DFT results

Crystal  Case  Method  Remark  Result
N on O's site in amorphous Ga-Zn oxide (Ga:Zn = 2:1)  at an O site originally bonded to Ga at 1.84 Å, Ga at 1.88 Å, Zn at 1.96 Å  HSE  a learned potential made the glass; not checked against measurements, and a related check on crystals missed; a single hole may be bound too weakly; one site in one model  effective Hubbard correlation energy U of the defect -0.21 eV
missing N atom near the interface of a Si2N2O film on Si(001)  0.7 Å from interface 2 in a-Si2N2O, coordinated by 3 Si  TASK  one site in one model; the defect moves or rebonds away from this site; the same calculation in HSE06 missed its lab check  effective correlation energy U (negative for negative-U behavior), charge state 0 -0.23 eV
oxygen interstitial (O_i) in amorphous Ga-Zn oxide with Ga:Zn = 1:5  site where the 0 charge state forms a peroxide anion, each O coordinated to two Zn, at 2.03 and 2.04 Å for one O and 1.90 and 2.16 Å for the other  DD-PBE0  a learned potential made the glass; not checked against measurements, and a related check on crystals missed; a single hole may be bound too weakly; one site in one model  effective Hubbard correlation energy U of the defect -0.18 eV
interstitial oxygen in amorphous InGaZnO4 quenched at 3 K/ps  per-site values, averaged  HSE06 (relaxed in HSE06)  a learned potential made the glass; not checked against measurements, and a related check on crystals missed  effective Hubbard correlation energy U of the defect -0.66 eV
interstitial H near the interface of Si4O5N2 on Si(001)  8.2 Å into the Si from interface 2, bonded to 2 Si at charge +1, bonded to 1 Si at charge -1  TASK  one site in one model; the same calculation in HSE06 missed its lab check  effective correlation energy U (negative for negative-U behavior), charge state 0 -0.01 eV
O-vacancy defect near the interface of an amorphous HfO2 film on amorphous InGa3Zn2O8  5.5 Å from interface 2 in a-HfO2, coordinated by 4 Hf  r²SCAN  one site in one model; a nearby site is lower; a lower state of another sort isn't counted; a lower structure may be missing; the same calculation in HSE06 missed its lab check  effective correlation energy U (negative for negative-U behavior), charge state +1 0.57 eV
O-vacancy defect near the interface of an amorphous HfO2 film on amorphous In3GaZn2O8  z = 5.5 Å into a-In3GaZn2O8 (z = 0 at interface 2), bonding neighbors: 1 Ga, 1 In, 1 Zn  HSE  one site in one model; a nearby site is lower; a lower state of another sort isn't counted; not converged with the cell's size; a lower structure may be missing; this method missed its lab check  effective correlation energy U (negative for negative-U behavior), charge state +1 -0.57 eV
oxygen interstitial (O_i) in amorphous In-Ga oxide with In:Ga = 1:5  at a site where it rests at charge 0 as a peroxide ion, with O bonded to Ga at 1.88 Å, In at 2.13 Å, and O bonded to Ga at 1.86 Å  HISS  a learned potential made the glass; not checked against measurements, and a related check on crystals missed; a single hole may be bound too weakly; one site in one model; includes a lasting rearrangement of the glass  effective Hubbard correlation energy U of the defect -0.77 eV
near-interfacial O_i defect in an a-Al2O3/a-InGaZn4O7 stack  7.0 Å into the amorphous InGaZn4O7 from interface 2, bonded to 1 In + 3 Zn at charge +2, bonded to 1 Ga + 2 In + 1 Zn at charge -2  HSE  one site in one model; the defect moves or rebonds away from this site; not converged with the cell's size; this method missed its lab check  effective correlation energy U (negative for negative-U behavior), charge state -1 -1.04 eV
N_O in amorphous In-Ga-Zn-O (In:Ga:Zn = 4:2:3)  parent site O, CN = 3: Ga (1.85 Å), In (2.09 Å), In (2.14 Å)  HSE  a learned potential made the glass; not checked against measurements, and a related check on crystals missed; a single hole may be bound too weakly; one site in one model; includes a lasting rearrangement of the glass  effective Hubbard correlation energy U of the defect 0.77 eV
oxygen interstitial (O_i) in amorphous Ga-Zn oxide with Ga:Zn = 5:1  site where the 0 charge state forms a peroxide anion, each O coordinated to two Ga, at 1.93 and 1.95 Å for one O and 2.02 and 2.04 Å for the other  HISS  a learned potential made the glass; not checked against measurements, and a related check on crystals missed; a single hole may be bound too weakly; one site in one model; includes a lasting rearrangement of the glass  effective Hubbard correlation energy U of the defect -0.52 eV
self-trapped holes (a peroxide at charge +2) in amorphous In-Ga-Zn oxide (In:Ga:Zn = 5:1:6)  on atoms within a few Å of an O site at the top of the valence band, originally bonded to Ga at 1.88 Å, Zn at 2.00 Å, In at 2.15 Å, Zn at 2.17 Å  HSE06 (relaxed in HSE06)  a learned potential made the glass; not checked against measurements, and a related check on crystals missed; one site in one model; includes a lasting rearrangement of the glass  effective Hubbard correlation energy U of the defect -1.22 eV
interstitial H near the interface of SiO2 on Si(001) under 1.5% biaxial compression  8.3 Å into the Si from interface 1, bonded to 2 Si at charge +1, bonded to 1 Si at charge -1  HSE  one site in one model; this method missed its lab check  effective correlation energy U (negative for negative-U behavior), charge state 0 -0.25 eV
peroxy linkage formed by self-trapped holes (charge state +2) in an amorphous oxide of In and Zn in the atomic ratio 2:1  on atoms no more than a few Å from an O site at the VB top that originally had Zn–O bonds of 1.88 and 1.90 Å and one In–O bond of 2.05 Å  DD-PBE0  a learned potential made the glass; not checked against measurements, and a related check on crystals missed; a single hole may be bound too weakly; one site in one model; includes a lasting rearrangement of the glass; a lower form of another sort isn't counted  effective Hubbard correlation energy U of the defect -1.04 eV
interstitial H in the near-interface region of the Al2O3/GaN(0001) system  defect 1.3 Å deep in GaN from interface 1, gallium face (0001) in contact with Al2O3, attached to 1 N when its charge is +1 and 1 Ga when it is -1  HSE  one site in one model; the H stays a proton, with its electrons on the stack's own atoms; its depth differs with its charge; this method missed its lab check  effective correlation energy U (negative for negative-U behavior), charge state 0 -0.98 eV
N_O in amorphous In-Ga-Zn-O (In:Ga:Zn = 1:1:4)  at an O site with original Zn–O bond lengths of 1.99, 2.03, 2.04 and 2.09 Å  DD-PBE0  a learned potential made the glass; not checked against measurements, and a related check on crystals missed; a single hole may be bound too weakly; one site in one model  effective Hubbard correlation energy U of the defect -0.13 eV
interstitial H near the interface of nitrided SiO2 on the polar faces of 4H-SiC  2.1 Å into the 4H-SiC from interface 2, the C face, (000-1), of 4H-SiC against nitrided SiO2, bonded to 1 C at charge +1, bonded to 1 C at charge -1  HSE  one site in one model; this method missed its lab check  effective correlation energy U (negative for negative-U behavior), charge state 0 0.27 eV
interstitial H near the interface of amorphous Hf0.5Zr0.5O2 on amorphous SiO2  4.5 Å into the amorphous Hf0.5Zr0.5O2 from interface 1, bonded to 1 O at charge +2, bonded to 1 Hf + 1 Zr at charge -2  HISS  one site in one model; the H stays a proton, with its electrons on the stack's own atoms; its depth differs with its charge; the same calculation in HSE06 missed its lab check  effective correlation energy U (negative for negative-U behavior), charge state 0 -2.84 eV; effective correlation energy U (negative for negative-U behavior), charge state -1 2.67 eV
amorphous indium gallium oxide (1:2 In:Ga) with one O replaced by N  at an O site with original Ga–O bond lengths of 1.88, 1.94, 2.03 and 2.07 Å  r²SCAN  a learned potential made the glass; not checked against measurements, and a related check on crystals missed; a single hole may be bound too weakly; one site in one model  effective Hubbard correlation energy U of the defect -0.14 eV
interstitial H near the interface of Si3N4 on Si(001)  1.6 Å into the Si from interface 2, bonded to 2 Si at charge +1, bonded to 1 Si at charge -1  TASK  one site in one model; the same calculation in HSE06 missed its lab check  effective correlation energy U (negative for negative-U behavior), charge state 0 -0.31 eV
interstitial O defect in the near-interface region of an amorphous Al2O3/bixbyite In2O3(001) stack  distance to interface 2 = 1.9 Å, in a-Al2O3, local coordination 2 Al + 1 In at q = +2, 4 Al at q = -2  HISS  one site in one model; the defect moves or rebonds away from this site; its depth differs with its charge; the same calculation in HSE06 missed its lab check  effective correlation energy U (negative for negative-U behavior), charge state 0 1.45 eV; effective correlation energy U (negative for negative-U behavior), charge state -1 -0.06 eV
peroxide-type STH defect (q = +2) in a-InGaZnO (In/Ga/Zn = 10/1/1)  residing within a few Å of oxygen at the upper edge of the valence band, initially bound to gallium at 1.89 Å and to indium at 2.10, 2.25 and 2.38 Å  r²SCAN  a learned potential made the glass; not checked against measurements, and a related check on crystals missed; a single hole may be bound too weakly; one site in one model; includes a lasting rearrangement of the glass; the holes would rather be in the valence band  effective Hubbard correlation energy U of the defect -0.38 eV
near-interface V_O, SiO2 on Si-strained Si0.5Ge0.5(001)  0.7 Å from interface 2 in a-SiO2, coordinated by 2 Si  r²SCAN  one site in one model; the same calculation in HSE06 missed its lab check  effective correlation energy U (negative for negative-U behavior), charge state +1 -1.65 eV
peroxide-type STH defect (q = +2) in a-InGaZnO (In/Ga/Zn = 1/2/1)  on atoms within a few Å of an O site at the VBM, initially bonded to Ga (1.78 Å), Zn (1.96 Å) and In (2.02 Å)  HISS  a learned potential made the glass; not checked against measurements, and a related check on crystals missed; a single hole may be bound too weakly; one site in one model; includes a lasting rearrangement of the glass  effective Hubbard correlation energy U of the defect -0.63 eV
H at an interstitial site near the interface between the WSe2 monolayer and its amorphous HfO2 overlayer  0.3 Å into the monolayer WSe2 from interface 1, bonded to 1 O at charge +1, bonded to 1 Hf at charge -1  r2SCAN+rVV10  one site in one model; its depth differs with its charge; the same calculation in HSE06 missed its lab check  effective correlation energy U (negative for negative-U behavior), charge state 0 -2.39 eV
O_i near the interfaces of the HfO2/SiO2/Si(001) stack  interface 1 (upper (001) face of Si, against SiO2), 0.6 Å deep in Si, 2 bonded Si neighbours when charged 0, 2 when charged -2  TASK  one site in one model; not converged with the cell's size; the same calculation in HSE06 missed its lab check  effective correlation energy U (negative for negative-U behavior), charge state -1 -4.14 eV
amorphous indium gallium oxide (1:1 In:Ga) with one O replaced by N  parent site O, CN = 3: Ga (1.83 Å), In (2.09 Å), In (2.10 Å)  HSE06 (relaxed in HSE06)  a learned potential made the glass; not checked against measurements, and a related check on crystals missed; one site in one model; includes a lasting rearrangement of the glass  effective Hubbard correlation energy U of the defect 1.47 eV
N_O in amorphous In-Ga-Zn-O (In:Ga:Zn = 2:1:1)  O site originally coordinated by two Zn at 1.92 and 2.02 Å and two In at 2.09 and 2.15 Å  HSE06 (relaxed in HSE06)  a learned potential made the glass; not checked against measurements, and a related check on crystals missed; one site in one model  effective Hubbard correlation energy U of the defect -0.51 eV
interstitial O in amorphous Ga-Zn oxide (Ga:Zn = 1:2)  at a site where it rests at charge 0 as a peroxide ion, with O bonded to Zn at 1.92 Å, Zn at 2.08 Å, and O bonded to Ga at 1.88 Å, Zn at 2.03 Å  HSE  a learned potential made the glass; not checked against measurements, and a related check on crystals missed; a single hole may be bound too weakly; one site in one model; includes a lasting rearrangement of the glass  effective Hubbard correlation energy U of the defect -0.31 eV
N on O's site in amorphous In2O3  at an O site originally bonded to In at 2.09 Å, In at 2.14 Å, In at 2.17 Å  HSE  a learned potential made the glass; not checked against measurements, and a related check on crystals missed; a single hole may be bound too weakly; one site in one model  effective Hubbard correlation energy U of the defect -0.21 eV
O-vacancy defect near the interface of an amorphous HfO2 film on amorphous SiO2  interface 1, depth 0.3 Å into a-HfO2, CN(Hf) = 1, CN(Si) = 1  TASK  one site in one model; a lower structure may be missing; the same calculation in HSE06 missed its lab check  effective correlation energy U (negative for negative-U behavior), charge state +1 -1.88 eV
O at an interstitial site in amorphous In-Ga-Zn oxide (In:Ga:Zn = 2:1:2 at. ratio)  at a site where it rests at charge 0 as a peroxide ion, with O bonded to Ga at 1.88 Å, Zn at 2.01 Å, and O bonded to In at 2.12 Å, Zn at 2.16 Å, In at 2.50 Å  DD-PBE0  a learned potential made the glass; not checked against measurements, and a related check on crystals missed; a single hole may be bound too weakly; one site in one model  effective Hubbard correlation energy U of the defect -0.85 eV